formula	case	functional	result
gaseous pyrimidine⁺	doublet, rearranged, cation of: pyrimidine	ωB97X-D3(BJ)	lowest Hirshfeld (stockholder) charge at any one nitrogen centre -0.09 e; highest net charge on an individual nitrogen atom from Hirshfeld population analysis 0.00 e; minimum Hirshfeld spin population on any N atom 0.07; most positive spin population of an individual nitrogen atom from Hirshfeld analysis 0.17
gaseous tBu-amd⁺	singlet, rearranged, cation of: the neutral radical of the N,N'-di-tert-butylacetamidinato ligand	ωB97X-D3(BJ)	lowest Hirshfeld (stockholder) charge at any one nitrogen centre -0.14 e; highest net charge on an individual nitrogen atom from Hirshfeld population analysis 0.00 e